Simulation summary

## C5H7FO4 in P21/c, no. 14
r2SCAN+rVV10 results
energy separation between the two highest valence bands: 0.00 eV

## LiRbTeCl6 in P312, no. 149
r2SCAN+rVV10 results
first-neighbor distance r(Li–Cl): 2.55 Å
first-neighbor distance r(Te–Cl): 2.55 Å
first-neighbor distance r(Rb–Cl): 3.24 Å